Computed values

[r²SCAN+rVV10] AlB2-type ZrB2(10-11) surface: surface energy = 3.22 J/m²
[r2SCAN meta-GGA] ScAuAl(30-34) surface (P-62c): surface energy = 1.50 J/m²
[r²SCAN+rVV10] Ce2AsSe(110) surface (P4/mmm): work function = 2.81 eV
[r²SCANh] YGa15N16 (P3m1), without spin polarization: volume = 11.7 Å³ per atom
[r²SCAN+rVV10] Li2RhPb(210) surface (F-43m): surface energy = 1.16 J/m²
[r2SCAN meta-GGA] Ca15CrS16 (I4/mmm): density = 2.66 g/cm³, energy above competing phases = 26 meV/atom, cohesive energy = 4.90 eV/atom
[r²SCAN+rVV10] Sc3AlO (Pm-3m): density = 3.56 g/cm³, energy above competing phases = -43 meV/atom, cohesive energy = 5.44 eV/atom, states at Fermi level = 0.63 per eV per atom
[r²SCAN+rVV10] CeOs2B2 (Fddd): volume = 14.8 Å³ per atom